The band of the rock of CH3 bonded to Si (mixed with the antisymmetric Si-C stretch of CH3 bonded to Si; the 3rd highest in wavenumber of 3 such; 3 modes per cell) at the reacting site after the step Si-H* + SiMe3Cl → Si-SiMe3* + HCl on 2×1-reconstructed (100) face of silicon with one hydrogen atom chemisorbed on every dimer atom (in-plane cell area of 1.2 nm²) was studied in DFT-PBEsol (remark: not checked against measurements; the product may have lower forms), where its infrared intensity (per cell, field normal to the surface) equals 0.1 km/mol.
The band of the bend of CH bonded to two C and Ru (mixed with the C-C stretch of CH bonded to two C and Ru; the 3rd highest in wavenumber of 5 such; 2 modes per cell) at the reacting site after the step O-H* + Ru(EtCp)(dmpd) → O-Ru(EtCp)* + Hdmpd (dmpd = 2,4-dimethylpentadienyl) on hydroxylated α-cristobalite SiO$_2$(101) (single silanols, 4.9 OH/nm²) (in-plane cell area of 1.6 nm²) was studied in r2SCAN+rVV10 (remark: not checked against measurements; the product may have lower forms), where its infrared intensity (per cell, field normal to the surface) equals 0.9 km/mol.